[transition-state theory on rev-vdW-DF2//r2SCAN+rVV10] bare TiN(100), reaction MoO2Cl2 → MoO2Cl* + Cl* at a full inhibitor layer of butanoic acid (bound by nPrCOOH → C4H7O2* + ½ H2; 5.6 per nm²), 1.78 nm² cell, gas at 10 Pa (remark: not checked against measurements; from a constrained structure, not a true saddle; its electronic state is in doubt; the adsorbed precursor is ionized, so this holds only at about one per cell; the final products' energy is unknown; with estimated vibrations): log10 of the net rate per site in s⁻¹ at 250 °C, for this reaction in the absence of competing ones = -29.5, log10 of the net rate per site in s⁻¹ at 400 °C, for this reaction in the absence of competing ones = -23.4, log10 of the net rate per site in s⁻¹ at 550 °C, for this reaction in the absence of competing ones = -19.5
[r2SCAN+rVV10] non-crystalline HfO2 with 6.7 surface OH groups per square nanometer, reaction O-H* + Hf(NMe2)4 → O-Hf(NMe2)3* + HNMe2 (Hf(NMe2)4 = tetrakis(dimethylamido)hafnium) at a full inhibitor layer of imidazole (bound by imidazole + OH* → C3H3N2* + H2O; 3.3 per nm²), less one molecule per cell,, 1.19 nm² cell (remark: not checked against measurements; from a constrained structure, not a true saddle; one patch of a glass that a learned potential made): apparent barrier (transition state vs. separated reactants) = -1.22 eV, activation energy from the adsorbed state = 0.05 eV, inhibitor-induced shift in transition-state energy (inhibited minus uninhibited surface, each at its best site) = 0.84 eV
[r2SCAN+rVV10] amorphous Si3N4 surface with 4.3 F atoms and 4.3 NH groups per nm², reaction Hf(MeCp)2Me(OMe) → Hf(MeCp)2(OMe)* + Me* (opening one of the surface's Si-N bonds; Hf(MeCp)2Me(OMe) = methoxo(methyl)bis(methylcyclopentadienyl)hafnium), 1.16 nm² cell (remark: its edge-sharing tetrahedra may be unusually reactive; one patch of a glass that a learned potential made; the slab has a lower form): length of the new Hf-N bond in the product = 2.13 Å, length of the new C-Si bond in the product = 1.86 Å
[HSE06-D3(BJ)//r2SCAN+rVV10] non-crystalline Al2O3 with 7.2 surface OH groups per square nanometer, reaction O-[C4H12NSi]* + MoO2(acac)2 → O-MoO(acac)2(O[C4H12NSi])* (MoO2(acac)2 = bis(acetylacetonato)dioxomolybdenum) at a full inhibitor layer of bis(dimethylamino)dimethylsilane (bound by SiMe2(NMe2)2 + H* → SiC4H12N* + C2H7N; 1.8 per nm²), less one molecule per cell,, 1.11 nm² cell (remark: not checked against measurements; one patch of a glass that a learned potential made; the slab has a lower form): E(adsorbed products) − E(separated reactants) = -1.11 eV
[rev-vdW-DF2//r2SCAN+rVV10] clean Rh(111), reaction MoO2Cl2 → MoOCl2* + O* at a full inhibitor layer of butanethiol (bound by BuSH → C4H9S* + ½ H2; 7.0 per nm²), 0.99 nm² cell (remark: not checked against measurements; an inhibitor lifts off the surface, over an unknown barrier; from a constrained structure, not a true saddle; includes a rearrangement of the surface; its electronic state is in doubt; r2SCAN+rVV10's magnetism here may be an artefact; the inhibitors move aside, over an unknown barrier): apparent barrier (transition state vs. separated reactants) = 4.99 eV, activation energy from the adsorbed state = 5.41 eV, inhibitor-induced shift in transition-state energy (inhibited minus uninhibited surface, each at its best site) = 6.07 eV
[r2SCAN+rVV10] amorphous MoO3 with 4.1 OH per nm² (a model of molybdenum's native oxide), carrying the product of O-H* + Ru(dmpd)2 → O-Ru(dmpd)* + Hdmpd, reaction Ru(dmpd)* + H2 → RuH* + Hdmpd, 1.46 nm² cell (remark: not checked against measurements; its electronic state is in doubt; one patch of a glass that a learned potential made; the precursor's own reaction is doubtful): reaction energy between isolated reactants and isolated products = 2.15 eV
[rev-vdW-DF2//r2SCAN+rVV10] clean Ru(0001), reaction RuO4 → RuO3* + O* at a full inhibitor layer of 1-octanethiol (bound by OctSH → C8H17S* + ½ H2; 5.7 per nm²), 1.57 nm² cell (remark: not checked against measurements; other bonds change too; the inhibitors move aside, over an unknown barrier): E(adsorbed products) − E(separated reactants) = -2.71 eV
[transition-state theory on r2SCAN+rVV10] clean Cu(110), reaction Ru(tmm)(CO)3 → C7H5O3Ru* + H* (by C-H scission; Ru(tmm)(CO)3 = tricarbonyl(trimethylenemethane)ruthenium), 1.08 nm² cell, gas at 10 Pa (remark: this method missed its lab check on sticking probabilities; a higher saddle may lie on the way; with estimated vibrations): log10 of the back-reaction rate constant in s⁻¹ at 250 °C = 9.0, log10 of the fraction of impinging molecules that react at 250 °C = 0.0